DFT results

compound  case  functional  remark  log10 of the uptake rate on H-terminated Si over that on SiO2 (400 °C)  log10 of the uptake rate on H-terminated Si over that on SiO2 (500 °C)  log10 of the uptake rate on H-terminated Si over that on SiO2 (600 °C)
Si(100)-(2×1), with one H on each dimer atom versus amorphous SiO2 with 4.1 OH per nm²  initial uptake of SiH4 with no inhibitor, precursor at 10 Pa  transition-state theory on ωB97M-V//r2SCAN+rVV10 (no better than guessing on published processes)  r2SCAN+rVV10 missed its lab check on sticking probabilities; first steps on ideal surfaces, not a film's selectivity; one patch of a glass that a learned potential made; the slab has a lower form; this approach missed its lab check on selectivity  -5.0  -4.1  -3.4